Calculated properties

With HSE06 (relaxed in HSE06) + transition-state theory with r²SCAN prefactors, we obtain for interstitial H in a-InGaZnO<sub>4</sub> at a reduced density of 4.75 g/cm³ (number of atoms: 168, sample index: 8) (remark: a learned potential made the glass; the activation energy is too high, to judge by measurements) a log10 of the defect's diffusivity in cm²/s (at 100 °C, Fermi level at the conduction band minimum, with trapping at charge -1) of -26.4, a log10 of the defect's diffusivity in cm²/s (at 200 °C, Fermi level at the conduction band minimum, with trapping at charge -1) of -21.3, a log10 of the defect's diffusivity in cm²/s (at 300 °C, Fermi level at the conduction band minimum, with trapping at charge -1) of -18.0 and a log10 of the defect's diffusivity in cm²/s (at 400 °C, Fermi level at the conduction band minimum, with trapping at charge -1) of -15.6.